First-principles data

At the M06-2X level, rhombohedral KAlSbH in R3m (+1% (0001) biaxial strain) shows a calculated smallest direct gap of 4.424 eV. At the DFT-HSE06 level, trigonal Ba2SnS3 in P-3m1 shows a calculated band gap of 2.13 eV. At the CAM-B3LYP level, trigonal Pb4Zn2S3Se3 in P3m1 shows a calculated band gap of 3.52 eV. According to DFT-PBEsol, triclinic RbVOBrCl3 in P1 (remark: doubtful) has a mean electronic relative permittivity of 3.911 and a long-wavelength refractive index (mean over directions) of 1.978. At the DFT-r2SCAN level, rhombohedral BaSrPtGa in R3m shows a density of 5.561 g/cm³, a mean distance to the nearest neighbour of 2.938 Å, a lattice constant a of 4.476 Å and a mean distance from the Ga site to its 3 nearest neighbours of 2.584 Å. According to DFT-HSE06, tetragonal LaCu2Zn2B in P4/mmm has an energy of formation of -0.09 eV per atom. According to RPA@r2SCAN, tetragonal ScNb2Si in P4/mmm has an energy of formation of -0.25 eV per atom. According to DFT-HSE06, tetragonal PdNiIn in P4/nmm has a volume of 15.9 Å³ per atom.